Computed values

| Crystal | System | Functional | Remark | C_Q(⁷¹Ga) [MHz] | Electric field gradient asymmetry parameter |
|---|---|---|---|---|---|
| amorphous Ga2O3 | Ga atom (bonded to 5 O at 1.86 to 1.97 Å), quenched sample no. 8, free of defects | r2SCAN | such values missed their lab check; a learned potential made the glass | -18.1 | 0.82 |